Computed values

[r²SCAN on HSE06 geometries] hexagonal lanthanum oxide, defect pair of La-site Zr and an O vacancy, charge +2, spin 1/2, on the O site with 4 La at a mean 2.39 Å, about C3v symmetry, nucleus: La with 7 O at 2.35 to 2.93 Å, 3.82 Å from the atom with the most spin, mean of 6 alike (remark: hardly checked against measurements for such a metal; the orbital term is left out, and may be large; the isotropic part lacks core polarization): isotropic HFCC for lanthanum-139 = 11.0 MHz, anisotropic ¹³⁹La hyperfine coupling constant b (A∥ = a + 2b) = 0.27 MHz